Simulation summary

clean Ru(0001), etch step CCl4(g) → CCl3 (on 2 Ru) + Cl (on 3 Ru), where the CCl3 is held only through its Cl, with no bond from its C to the surface (CCl4 breaking its C-Cl bond), in-plane supercell area: 1.01 nm2 | rev-vdW-DF2//r2SCAN+rVV10 (remark: not checked against measurements; a far lower form of the product probably exists) | reaction energy (from the separated reactants to the product): -2.16 eV
the gas-phase reaction ZnH(OMe) → ZnH + OMe | PBE0-D3(BJ) (remark: not checked against measurements) | bond dissociation enthalpy at 298 K: 338.8 kJ/mol | reaction entropy at 298 K and 1 bar: 141 J/(mol K)
amorphous multicomponent oxide with In, Ga and Zn cations in a mole ratio of 1:1:2, O atom (bonded to 3 In; 2.70 Å from the defect) at an O vacancy holding two H (charge 0; as two H on metals; the missing O was bonded to 3 In and 1 Zn; nearest metals In at 2.1 Å, Zn at 2.3 Å, In at 2.5 Å, In at 2.6 Å and Zn at 3.4 Å) | r2SCAN (remark: such values missed their lab check; a learned potential made the glass; includes a lasting rearrangement of the glass) | quadrupole coupling C_Q of ¹⁷O: 2.28 MHz | field-gradient asymmetry η: 0.51
gaseous Rh(O)H, name: hydridooxorhodium | CCSD(T)//ωB97X-D3(BJ) (remark: not checked against measurements) | vertical ionization energy: 9.29 eV | adiabatic ionization energy: 9.13 eV | vertical electron affinity: 1.74 eV
gas-phase ion-pair dissociation e⁻ + SnHCl2 → SnHCl⁺ (rearranged) + Cl⁻ + e⁻ | r2SCAN-D4//ωB97X-D3(BJ) (remark: not checked against measurements) | thermochemical threshold energy at 0 K: 7.68 eV
one W atom on a free-standing pristine NbS2 monolayer with the trigonal prismatic 1H structure | r2SCAN+rVV10 on rev-vdW-DF2 geometries (remark: not checked against measurements; noisy, as this method makes the sheet falsely magnetic) | barrier to pass through the sheet from where it lands: 2.62 eV
CH3F adsorbed on Rh(211) | detailed balance with unit sticking on optB88-vdW//rev-vdW-DF2 (remark: the same calculation in rev-vdW-DF2 missed its lab check on binding energies) | log10 of the desorption rate constant in s⁻¹ (200 °C): 10.6 | log10 of the desorption rate constant in s⁻¹ (300 °C): 11.1 | log10 of the desorption rate constant in s⁻¹ (400 °C): 11.5
HfCp(NMe2)3 adsorbed on a free monolayer of h-BN, coverage 0.74 per nm², intact | r2SCAN+rVV10 | deformation energy of the surface: 0.01 eV | deformation energy of the adsorbate: 0.09 eV | interaction energy of the deformed adsorbate and surface: -0.75 eV | nonlocal dispersion term of the adsorption energy: -0.54 eV
wurtzite Al0.75Sc0.25N with P on 8.33% of the anion sites, stress-free, one quasi-random Al36Sc12P4N44 cell | r2SCAN+rVV10 | longitudinal sound speed along c at open circuit: 9.32 km/s
B substituting for Si at the (114)[1-10] symmetric tilt grain boundary in C11b WSi2, one solute atom per 0.82 nm² | r2SCAN (remark: not checked against measurements) | segregation energy from a substitutional site in bulk WSi2 (negative if bound) (most stable site): -1.26 eV
a-InGaZnO4 cooled at a rate of 3 × 10¹² K/s, O atom (bonded to 1 In, 2 Ga and 1 Zn; 2.71 Å from the defect) at an O vacancy holding one H (charge -1; as H on metal; the missing O was bonded to 1 In, 1 Ga and 2 Zn; nearest metals Ga at 1.7 Å, Zn at 1.9 Å, In at 2.4 Å, Zn at 2.5 Å and Ga at 3.5 Å) | r2SCAN (remark: such values missed their lab check; a learned potential made the glass; it may ionize in a larger cell; metals trap two of the electrons, and in HSE06 such forms are almost never as stable as charge +1) | quadrupole coupling C_Q of ¹⁷O: -4.17 MHz | field-gradient asymmetry η: 0.43
gaseous SiPhCl3, name: trichloro(phenyl)silane | ωB97M-V//ωB97X-D3(BJ) (remark: not checked against measurements) | vertical ionization energy: 9.58 eV | adiabatic ionization energy: 9.26 eV | adiabatic electron affinity: 0.35 eV | anion vertical detachment energy: 2.48 eV
Al substituting for Hf at the 180° domain wall on (010) in ferroelectric orthorhombic (Pca2_1) Hf0.5Zr0.5O2, tetragonal distortion in antiphase across a Pbca-like boundary, polar layers not offset, cation planes alternating along the c axis, net charge -1, defect at nonpolar parent coordinates (0, 0, 0), 53 Å² of boundary per defect | r2SCAN+rVV10 | shortest bond of Al (at its best place at the wall): 1.84 Å | Bader charge of Al (at its best place at the wall): 2.59 e | shortest bond of Al (in its preferred domain): 1.84 Å | Bader charge of Al (in its preferred domain): 2.59 e
CH2(a) → CH(a) + H(a) on the Ir(111) surface with a preadsorbed iodine density of 5.8 atoms/nm², periodic surface cell of 1.03 square nanometres | r2SCAN+rVV10//rev-vdW-DF2 (remark: the same calculation in rev-vdW-DF2 missed its lab check on clean surfaces' barriers; the saddle is mainly another motion than the bond's breaking) | reverse activation barrier from the separately adsorbed products: 0.86 eV
amorphous Al2O3 with 7.2 OH per nm², reaction O-[C6H15Si]* + MoO2Cl2 → O-MoOCl2(O[C6H15Si])* at a full inhibitor layer of butyl(dimethylamino)dimethylsilane (bound by SiMe2(nBu)(NMe2) + H* → SiC6H15* + C2H7N; 2.7 per nm²), 1.11 nm² cell | rev-vdW-DF2//r2SCAN+rVV10 (remark: not checked against measurements; one patch of a glass that a learned potential made; the slab has a lower form) | reaction energy (from the separated reactants to the adsorbed products): -0.55 eV
bare monoclinic ZrO2(-111), ordered monolayer of the carboxylic acid C13H26O2 (R-COOH → RCOO* + H*, R = dodecyl, H* on a surface anion), 4.51 molecules per nm², 2 per cell | r2SCAN+rVV10 on rev-vdW-DF2 geometries (remark: not checked against measurements) | reaction energy per molecule (from the uncoated surface and the gas, negative if favourable): -3.06 eV
bare W(110), reaction HfCl4 → HfCl3* + Cl* at a full inhibitor layer of iodoethane (bound by EtI → C2H4* + I* + ½ H2; 2.7 per nm²), less one molecule per cell,, 1.48 nm² cell | rev-vdW-DF2//r2SCAN+rVV10 (remark: not checked against measurements; the inhibitors move aside, over an unknown barrier; the reference layer relaxed to a lower form) | reaction energy (from the separated reactants to the adsorbed products): -1.93 eV
single Ag adatom at a close-packed step on vicinal Mo(110) | RPBE (remark: the same calculation in r2SCAN+rVV10 missed its lab check on barriers) | hopping barrier on the upper terrace: 0.126 eV | hopping barrier along the step's foot: 0.170 eV | barrier for descending the step by a hop, from its upper edge: 0.312 eV | Ehrlich-Schwoebel barrier by a hop (descent saddle less terrace saddle): 0.236 eV
dissociation of adsorbed CH3CCH2 into adsorbed CH2CCH2 and H on the Al/Ir-terminated IrAl(110) surface | optB88-vdW//rev-vdW-DF2 (remark: the same calculation in rev-vdW-DF2 missed its lab check) | activation barrier from the adsorbed reactant: 0.71 eV
gas-phase dissociative ionization e⁻ + StBu → (CH3)2CS⁺ + CH3 + 2 e⁻, parent molecule: tert-butanethiyl radical | B2GP-PLYP-D3(BJ)//ωB97X-D3(BJ) (remark: not checked against measurements) | thermochemical threshold energy at 0 K: 9.74 eV
a free-standing (001) film of 6 cation layers cut from polar orthorhombic (Pca21) HfO2, polar axis c, 1×2 cell, with 2 × (OH⁻ added on the positive face and H⁺ added on the negative face), doped with 2 In for Hf and 1 O vacancy per 52 Å² cell, dopants in the outermost cation layer at the polarization's positive face | r2SCAN on r2SCAN+rVV10 geometries (remark: not checked against measurements; includes a lasting rearrangement of the host) | solution energy (taking up bixbyite In2O3 and giving off monoclinic HfO2): -0.030 eV per In
cubic Al in #225, three-layer (111) twin lamella, both boundaries taken together | r2SCAN (remark: rough) | expansion normal to the fault: 0.05 Å
dissociative attachment process e + C2HF5 → F⁻ + CHF2CF2 in the gas phase, parent molecule: pentafluoroethane | CCSD(T)//ωB97X-D3(BJ) (remark: not checked against measurements) | thermochemical threshold energy at 0 K: 2.06 eV
anatase cell of 16 TiO2 units in which magnesium replaces 1 of the titanium atoms and fluorine replaces 2 of the oxygen atoms, lowest-energy config. found, stress σ = 0, s.g. C2, ideal anatase axes a ≤ b | r2SCAN+rVV10 (remark: not checked against measurements; includes local shifts around the defects) | mean polar displacement of Ti along a: 0.009 Å | mean polar displacement of Ti along b: 0.009 Å | mean polar displacement of Ti along c: 0.000 Å | ionic polarization from formal charges: 2.4 μC/cm²
antiparallel SnS2/GaSe heterobilayer with AbbA BaC stacking (SnS2 on top), stacking listed bottom to top, anions in uppercase, layers strained to a common in-plane lattice constant | HSE06-D3(BJ) on r2SCAN+rVV10 geometries (remark: not checked against measurements) | electrostatic potential step (vacuum above minus below): -46.5 mV
reaction C2* → 2 C* on Si/Ti-terminated C54-TiSi2(131) (axes a < b < c) | harmonic transition-state theory on optB88-vdW//rev-vdW-DF2 (remark: the same calculation in rev-vdW-DF2 missed its lab check on barriers; the surface itself rearranges; the saddle has no imaginary mode on a rigid slab; a much lower path may exist) | log10 of the backward rate constant in s⁻¹ (300 °C, per site at unit coverages): 3.7
O vacancy with added N near the amorphous HfO2/amorphous InGa3Zn2O8 interface, z = 2.5 Å into amorphous InGa3Zn2O8, with z = 0 at interface 1 | HSE06 (remark: one site in one model; includes a wider rearrangement of the stack; a lower structure may be missing; its depth differs with its charge; not checked against measurements) | binding energy (positive if bound) relative to a free N atom (Fermi level at the VBM of amorphous InGa3Zn2O8): 7.37 eV | binding energy (positive if bound) relative to a free N atom (Fermi level at mid-gap of amorphous InGa3Zn2O8): 4.51 eV
amorphous In-Ga-Zn oxide (In:Ga:Zn = 1:1:4), O atom (bonded to 1 Ga and 2 Zn at 1.81 to 1.95 Å), defect-free, quenched sample 4 | HSE06 on r2SCAN geometries (remark: such values missed their lab check; a learned potential made the glass) | quadrupole coupling C_Q of ¹⁷O: 5.41 MHz
Mo interstitial in a-Ta2O5, q = +2, EF = Eg/2 above the VBM, average of the lowest-energy sites of all cells | HSE06 on r2SCAN geometries (remark: not checked against measurements; a learned potential made the glass) | solution energy (against a free Mo atom): -5.73 eV
reaction NiCp2* → Ni(Cp)* + (Cp)* on Ni-terminated δ-Ni2Si(100) (axes b < a < c) precovered with 6.4 CH3 per nm², periodic surface cell of 1.57 square nanometres | rev-vdW-DF2 (remark: this method missed its lab check on clean surfaces' barriers; a lower path may have been missed; DFT didn't follow the whole path) | activation barrier from the adsorbed reactant: 1.67 eV | energy of the transition state relative to the gas-phase reactant: 0.74 eV
HfO2:Sr (Pca2₁, 3.12% cation-site substitution, 1.56% of O sites vacant for charge balance), stress-free cell, one SQS of composition Hf31SrO63, uniform +P to -P reversal, polar ↔ spacer layers | r2SCAN+rVV10 (remark: not checked against measurements; another path to the same state is lower) | switching barrier: 99.7 meV per formula unit
first transition state in the aqueous cleavage of the Si-H bond of Si(OSiH3)3-H (a cluster model of silicon's native oxide) by HO2⁻ (keeping its O-O bond), 3 further explicit waters, etchant at 1 mol/L, associative path; at this point: Si-O forms | ωB97M-V/SMD//B3LYP-D4 | Si-H Wiberg bond order (bond to the leaving group): 0.85 | intrinsic atomic orbital charge on the central Si: 1.64 e | intrinsic atomic orbital charge on the leaving H: -0.19 e | Si-O Wiberg bond order (forming bond): 0.11